Computed values

cubic ordered AlAs₀.₂₅Sb₀.₇₅ (P-43m); PET-OMAD-S+D3(BJ) (machine-learned potential); volume 26.6 Å³ per atom
CaTi2O5 (Pmmn); MACE-MPA-0 (machine-learned potential); volume 13.5 Å³ per atom